## Ga1 Pt2 Ti1 (I4/mmm, no. 139)
r²SCAN results
net magnetic moment μ: 0.2 μB/atom

## Al1 Sc2 Y6 (P42/mnm, no. 136)
r²SCAN results
net magnetic moment μ: 0.0 μB/atom

## KTl2RuCl6 (Pmmn)
r2SCAN+rVV10 results
net magnetic moment μ: 0.0 μB/atom

## La2NiIr4Ge3 (P-4m2)
r²SCAN results
net magnetic moment μ: 0.0 μB/atom

## Cs2 Na1 Pa3 S8 (R3m, no. 160)
r2SCAN+rVV10 results
net magnetic moment μ: 0.1 μB/atom

## Ca1 Cu6 O8 (Fm-3m, no. 225)
r²SCAN results
net magnetic moment μ: 0.1 μB/atom

## Ni1 Pt3 (I4/mmm, no. 139)
r²SCAN results
net magnetic moment μ: 0.5 μB/atom

## Cr2CN (Pmm2)
r²SCAN results
net magnetic moment μ: 0.0 μB/atom

## LaYMg (C2/m)
r²SCAN results
net magnetic moment μ: 0.1 μB/atom

## B4 La3 (Immm, no. 71)
r²SCAN results
net magnetic moment μ: 0.0 μB/atom

## Ag2 F8 Rb1 Ti1 (P-1, no. 2)
r²SCAN results
net magnetic moment μ: 0.1 μB/atom

## Co1 Cu1 Pd2 (R-3m, no. 166)
r²SCAN results
net magnetic moment μ: 0.6 μB/atom